First-principles data

[DFT (r2SCAN)] α-quartz SiO2 (space group P3221), P on Si's site next to P on Si's site, net spin 1 μB at charge +1 and 0 μB at charge 0 (remark: one charge is never the lowest (negative U); such energies were too low in their lab check): photon energy of vertical emission on electron capture at charge +1, if radiative = 1.43 eV, vertical absorption energy for exciting an electron from the defect at charge 0 to the conduction band = 5.64 eV, photon energy of vertical emission on hole capture at charge 0, if radiative = 0.97 eV, Franck-Condon photoionization energy for hole release from charge +1 = 5.18 eV
[harmonic transition-state theory on RPBE//rev-vdW-DF2] reaction Zr(cyclo[CCHCHCHCH])(Cp)* → Zr(Cp)* + cyclo[CCHCHCHCH]* on Al-terminated D023-ZrAl3(110): base-10 logarithm of the per-site reverse rate constant in s⁻¹ at 300 °C and unit coverages = 5.0
[CCSD(T)//ωB97X-D3(BJ)] the gas-phase ligand exchange Hf(CH3)F3 + Al(CH3)3 → Hf(CH3)2F2 + Al(CH3)2F (remark: not checked against measurements): molar reaction enthalpy ΔrH at T = 298 K = 21.9 kJ mol⁻¹
[harmonic transition-state theory on r2SCAN+rVV10//rev-vdW-DF2] CF2(ads) → CF(ads) + F(ads) on the Mo(110) surface (remark: the same calculation in rev-vdW-DF2 missed its lab check on barriers; no saddle, as the path falls straight to the products): log10 of the forward rate coefficient in s⁻¹ at 200 °C = 12.3, log10 of the forward rate coefficient in s⁻¹ at 300 °C = 12.3, log10 of the forward rate coefficient in s⁻¹ at 400 °C = 12.4, base-10 logarithm of the per-site reverse rate constant in s⁻¹ at 300 °C and unit coverages = -9.6
[RPBE at r2SCAN's lattice] zinc blende GaP (space group F-43m), P-on-Ga antisite, charge 0, C3v symmetry: mean P–P distance (defect P to 3 neighbours, 64-site cell, 1 k-point) = 2.232 angstrom
[hybrid DFT (HSE06)] α-quartz GeO2 (space group P3121), complex of N substituting for O and Y substituting for Ge, in its lowest form at each charge (remark: the supercell may bias an open shell's anisotropy; not checked against measurements): slope of the defect formation energy versus biaxial strain in the (001) plane (tensile positive) for charge state 0 = -99 meV/%, strain sensitivity of the defect formation energy under [100] uniaxial tensile stress, signed minimum over orientations (q = 0) = -75 meV/%, highest slope of formation energy vs. tensile strain among defect orientations, uniaxial stress along [100], charge 0 = 32 meV/%
[HSE06-D3(BJ)//r2SCAN+rVV10 with a ωB97M-V cluster correction] Si(100)-(2×1), with one NH2 and one H on each dimer, and every NH2 on the same side of the row, reaction N-H* + SiH2(NEt2)2 → N-SiH2(NEt2)* + HNEt2 (first ligand exchange), 1.18 nm² cell (remark: not checked against measurements): energy change on reactant adsorption (adsorbed minus separated) = -0.75 eV, reaction energy from separated reactants to separated products = 0.16 eV
[LDA on r2SCAN+rVV10 geometries] a free-standing (101) film of 6 cation layers cut from tetragonal (P42/nmc) ZrO2, indexed on a 3.6 × 3.6 × 5.2 Å cell, bare, doped with 1 Al for Zr and 1 F for O per 45 Å² cell, dopants in the outermost cation layer (remark: the same calculation in r2SCAN+rVV10 missed its lab check): segregation energy relative to the film center (negative = favorable) = -0.962 eV per Al
[hybrid DFT (HSE06)] monoclinic ZrO2 (space group P21/c), complex of N substituting for O and Sc substituting for Zr, charge +1, spin 1/2, on the O site with 3 Zr at a mean 2.09 Å, about C1 symmetry, nucleus: Zr with 6 O at 2.06 to 2.27 Å and 1 N at 2.25 Å, 2.25 Å from the atom with the most spin: ⁹¹Zr quadrupole coupling constant CQ = 20.8 MHz, quadrupolar asymmetry parameter ηQ = 0.62, Voronoi spin population of the atom = -0.005 electrons, s contribution to the site's PAW-sphere spin magnetisation = -0.002 electrons, integrated p spin density inside the atomic PAW sphere = -0.001 electrons, atomic d spin population ρd (PAW sphere) = -0.005 electrons
[binary-encounter-Bethe (BEB) theory on Hartree-Fock orbitals with an ωB97M-V threshold] gaseous Hf(NHMe)(NMe2)3, name: tris(dimethylamido)(methylamido)hafnium (remark: not checked against measurements): total EI cross section (50 eV) = 30.6 Å², total EI cross section (70 eV) = 32.7 Å², total EI cross section (100 eV) = 32.0 Å², total EI cross section (200 eV) = 25.6 Å², total EI cross section (500 eV) = 15.1 Å², total EI cross section (1000 eV) = 9.14 Å²
[RPBE//rev-vdW-DF2] SiH4 adsorbed on the mixed nickel/silicon-terminated (111) face of NiSi already covered with 1.7 CH2CHCH2 species per square nanometer, 1.16 nm² cell (remark: the same calculation in rev-vdW-DF2 missed its lab check on clean surfaces; it may split as it lands; it binds differently on the clean surface): ΔE_ads relative to the clean surface (positive = weaker adsorption) = 0.16 eV
[ωB97X-D3(BJ)] product-side complex in the gas-phase protolytic ligand exchange SiH3N(CH3)2 + H2O2 → SiH3OOH + HN(CH3)2, singlet: distance between the H and N atoms that become bonded in the reaction = 1.01 angstrom, Mayer bond order of the H–N bond formed in the reaction = 0.97
[TASK on r2SCAN geometries] V-doped SiGe (F-43m, 6.25% of Ge sites substituted, 1.5×10²¹ cm⁻³), ordered alloy, periodic array of neutral dopants, at the undoped r2SCAN lattice, no spin-orbit coupling (remark: not checked against measurements; one dopant per cell can't show mixed charge states): number of mobile holes per impurity atom = 1
[HSE06 on r2SCAN+rVV10 geometries] polar orthorhombic ZrO2 (space group 29) with a cation-site Ti fraction of 12.5%, (001) film at 0% biaxial strain, one quasi-random Zr28Ti4O64 cell, uniform polarization reversal through the tetragonal structure (remark: not checked against measurements): ferroelectric switching energy barrier = 34.1 meV per formula unit
[hybrid DFT (HSE06)] α-Al2O3 (space group R-3c), interstitial Fe, net spin 3 μB at charge +1 and 2 μB at charge 0: generalized coordinate change ΔQ, charge states +1/0 = 1.13 amu^½ Å, peak atomic displacement for the +1/0 charge-state pair = 0.08 angstrom
[hybrid DFT (HSE06)] wurtzite GaN, complex of Li substituting for Ga and Mn substituting for Ga, charge 0, spin 1, about Cs symmetry: spin population summed over all Ga atoms = 0.09 electrons, spin population summed over all Li atoms = 0.00 electrons, spin population summed over all Mn atoms = 2.19 electrons, spin population summed over all N atoms = -0.29 electrons
[r2SCAN ΔSCF on r2SCAN+rVV10 geometries] clean β-Si3N4(10-10) slab, C atom (in C2H6N; bonded to 3 H and N; one of 2 alike) of reacted Hf(NMe2)4 (split into C6H17HfN3 (on N and Si), H (on N) and C2H6N (on Si)), coverage 0.76 per nm² (remark: not checked against measurements; other products may be lower): core-level C 1s binding-energy shift relative to C bonded to 3 H and N in gaseous Hf(NMe2)4, a mean over 8 such atoms = 0.64 eV, initial state contribution to the C 1s XPS shift relative to C bonded to 3 H and N in Hf(NMe2)4 vapour, mean of 8 such atoms = 1.71 eV, final-state (screening) contribution to the C 1s core-level shift relative to C bonded to 3 H and N in gaseous Hf(NMe2)4, a mean over 8 such atoms = -1.07 eV
[PBEsol on HSE06 geometries] 2H-AlN, complex of Ca substituting for Al and a H interstitial, charge +1, spin 1/2, about C1 symmetry, nucleus: Al with 4 N at 1.86 to 1.90 Å, 1.9 Å from the atom with the most spin: ²⁷Al quadrupolar coupling constant = 5.07 MHz, Voronoi spin population of the atom = -0.001 electrons
[r2SCAN on r2SCAN+rVV10 geometries] amorphous HfO2 with a surface fluorine density of 6.7 nm⁻², Ti atom (bonded to 4 Cl, and to O and F of the surface) of intact adsorbed TiCl4, coverage 0.84 per nm² (remark: one small patch, and a learned potential made the glass; the surface is metastable, as it has a lower form; a bond of the surface opens): ground-state q_Bader(Ti) = 2.10 e
[DFT (r2SCAN)] amorphous In-Ga-Zn oxide (In:Ga:Zn = 1:1:4), Zn atom (bonded to 4 O; 3.72 Å from the defect) at an O vacancy (charge 0; the missing O was bonded to 2 In and 2 Zn; nearest metals In at 1.5 Å, Zn at 1.8 Å, Zn at 2.2 Å, Ga at 3.0 Å and In at 3.1 Å) (remark: not checked against measurements; a learned potential made the glass; with the core hole its sign may differ): Zn 1s XPS binding energy shift (initial-state approximation) referenced to the mean of all Zn sites in the defect-free film = -0.10 eV, Zn 1s binding energy shift in the initial-state approximation, relative to the same atom without the defect = -0.04 eV
[hybrid DFT (HSE06)] a-Al2O3/a-In3GaZn2O8 stack, O atom (bonded to 1 N at 1.42 Å and 2 In at 2.17 to 2.23 Å; bonded to the added N; 6.9 Å into the amorphous In3GaZn2O8 from the other interface) at an O vacancy with added N (charge +4; spin moment 1 μB; 6.9 Å into the amorphous In3GaZn2O8 from the interface) in a stack (remark: one small model of the interface; includes a wider rearrangement of the stack; an unsure alignment; atoms move off their sites): net charge on O from ground-state IAO population analysis = -0.49 e
[RPBE on r2SCAN geometries] K on W's site in amorphous Ni55W45, mean over sites (remark: not checked against measurements; a learned potential made the glass; only 1 site gave a value): substitution energy relative to bulk K and bulk W = 5.07 eV
[DFT (r2SCAN)] amorphous InGaZnO_x (In/Ga/Zn molar ratio 3/2/1), O atom (bonded to 3 In and 1 Zn; to 2 In and 1 Zn without the defect; 2.63 Å from the defect) at interstitial H (charge -1; as H on metal; nearest metals Zn at 1.7 Å, Zn at 1.8 Å, Ga at 3.1 Å, Zn at 3.1 Å and Ga at 3.2 Å) (remark: such values missed their lab check; a learned potential made the glass; usually not the lowest form at this charge): ¹⁷O quadrupole coupling constant (C_Q) = 2.00 MHz, ηQ = 0.85
[ωB97M-V/C-PCM//B3LYP-D4] aqueous oxidation of the Si-H bond of SiH2(CH3)-H (a cluster model of hydrogen-rich SiC or SiCO) by H2O2, 3 further explicit waters, etchant at 1 mol/L, an alternative to the lowest path found, multistep oxidation (remark: this method missed its lab check): Gibbs free energy of activation ΔG‡ at 25 °C for the greatest climb from the reactants or any previously reached minimum = 149.3 kJ mol⁻¹
[r2SCAN+rVV10] isolated SnO2(110) slab of 2 cation planes built from the α-PbO2-like Pbcn phase, indexed on a 4.7 × 5.7 × 5.2 Å cell, bare (remark: not checked against measurements): mean metal–ligand bond distance ⟨d⟩ in metal layer 1 numbered from the surface and averaged over the two faces = 2.041 angstrom
[rev-vdW-DF2] NH3(ads) on CH2CHCH2-precovered Ir(111) with a CH2CHCH2 areal density of 2.9 × 10^14 cm⁻², 1.03 nm² cell: nearest surface Ir distance from adsorbate N = 2.16 angstrom, longest nitrogen-hydrogen bond length in the adsorbate = 1.03 angstrom
[DFT (PBEsol)] uncovered (111) face of platinum, band of the antisymmetric Mo-Cl stretch of Cl bonded to Mo (one mode per cell) at the reacting site after the step MoO2Cl2 → MoOCl2* + O*, 1.1 nm² cell (remark: such values missed their lab check in r2SCAN+rVV10; the product may have lower forms): band position (harmonic approximation) = 380 cm-1
[DFT (r2SCAN)] amorphous gallium zinc oxide with an atomic Ga:Zn ratio of 5:1, Ga atom (bonded to 4 O; 3.50 Å from the defect) at an O vacancy holding one H (charge +1; as H on metal; the missing O was bonded to 3 Ga; nearest metals Ga at 1.9 Å, Ga at 2.0 Å, Ga at 2.1 Å, Ga at 3.0 Å and Ga at 3.5 Å) (remark: such values missed their lab check; a learned potential made the glass): ⁷¹Ga quadrupolar coupling constant C_Q = -18.1 MHz, ηQ = 0.67
[DFT (r2SCAN)] SnS-type PbSnSeTe monolayer with an upper Sn–Se sublayer and a lower Pb–Te sublayer, in a form with the polar displacement turned along the zigzag axis, on the polar form's lattice (remark: not checked against measurements): energy measured from that of the polar phase = 93.92 meV per 4-atom cell
[hybrid DFT (HSE06)] Si-for-Hf substitution in a monoclinic HfO2(001) stack with TaC(001) electrodes on both sides, 3.2 Å from the electrode's outer plane at interface 1, in the monoclinic HfO2, at a site bonded to 1 C + 5 O, 7.5×10¹³ per cm² (remark: one site in one model; the defect moves or rebonds away from this site; includes another atom's leaving its site): electron transfer to the electrode from the defect (QTAIM/Bader), number of electrons = -0.70, atoms-in-molecules (AIM) net charge on the silicon atom = 2.00 e
[RPBE on rescaled r2SCAN geometries] tantalum silicide TaSi2 (space group P6222), C bound to the Ta vacancy, C next to 4 Si (remark: not checked against measurements): interstitial C–vacancy binding energy without zero-point correction (positive = attractive) = 0.93 eV, zero-point-corrected vacancy binding energy E_bind of interstitial C (ZPE from r2SCAN, positive when binding is favorable) = 0.95 eV
[DFT (r2SCAN)] beta-Ga2O3 (space group C2/m), complex of Al substituting for Ga and Ca substituting for Ga, charge -1, on the Ga site with 6 O at 1.94 to 2.07 Å, atom: Al with 6 O at 1.82 to 2.00 Å, part of the defect: Al Bader charge q (ground state) = 2.53 e